Sr₃OTe₂ (space group C2/c)
functional: r²SCAN+rVV10
avg. Bader charge (Sr): 1.50 e
avg. Bader charge (O): -1.51 e
avg. Bader charge (Te): -1.49 e

niobium technetium phosphide NbTcP (space group Pnma)
functional: DFT-r2SCAN
avg. Bader charge (Nb): 1.24 e
avg. Bader charge (Tc): -0.14 e
avg. Bader charge (P): -1.10 e

sodium americium tungsten oxide NaAmW₂O₈ (space group I4̄)
functional: DFT-r2SCAN
avg. Bader charge (Na): 0.90 e
avg. Bader charge (Am): 2.25 e
avg. Bader charge (W): 3.00 e
avg. Bader charge (O): -1.14 e

zirconium iron boride ZrFeB₄ (space group Pbam)
functional: DFT-r2SCAN
avg. Bader charge (Zr): 1.87 e
avg. Bader charge (Fe): 0.44 e
avg. Bader charge (B): -0.58 e

cesium chromium chloride Cs₃CrCl₇ (space group P2₁/c)
functional: r²SCAN+U+rVV10
avg. Bader charge (Cs): 0.88 e
avg. Bader charge (Cr): 1.75 e
avg. Bader charge (Cl): -0.63 e

FeCo₂Ni₉ intermetallic (space group P4/mmm)
functional: DFT-r2SCAN
avg. Bader charge (Fe): 0.52 e
avg. Bader charge (Co): 0.23 e
avg. Bader charge (Ni): -0.11 e

Ba₂Ir₂Zn₃Ga intermetallic (space group Cm)
functional: DFT-r2SCAN
avg. Bader charge (Ba): 1.20 e
avg. Bader charge (Ir): -1.38 e
avg. Bader charge (Zn): 0.08 e
avg. Bader charge (Ga): 0.12 e

Sr₁₆Cu₈O₁₆(BO₃)(CO₃)₇ (space group P1)
functional: DFT-r2SCAN
avg. Bader charge (Sr): 1.63 e
avg. Bader charge (Cu): 1.10 e
avg. Bader charge (B): 2.40 e
avg. Bader charge (C): 2.36 e
avg. Bader charge (O): -1.35 e

ScHfNiRu intermetallic (space group F4̄3m)
functional: DFT-r2SCAN
avg. Bader charge (Sc): 1.52 e
avg. Bader charge (Hf): 1.45 e
avg. Bader charge (Ni): -1.10 e
avg. Bader charge (Ru): -1.88 e

Ba₄PtAu intermetallic (space group P4/mmm)
functional: DFT-r2SCAN
avg. Bader charge (Ba): 1.01 e
avg. Bader charge (Pt): -2.12 e
avg. Bader charge (Au): -1.92 e

TaTe2Cl6 (space group P-1)
functional: r²SCAN+rVV10
avg. Bader charge (Ta): 2.61 e
avg. Bader charge (Te): 0.40 e
avg. Bader charge (Cl): -0.57 e

cesium potassium beryllium oxide Cs₂K₄Be₂O₅ (space group C2/m)
functional: DFT-r2SCAN
avg. Bader charge (Cs): 0.78 e
avg. Bader charge (K): 0.80 e
avg. Bader charge (Be): 1.73 e
avg. Bader charge (O): -1.64 e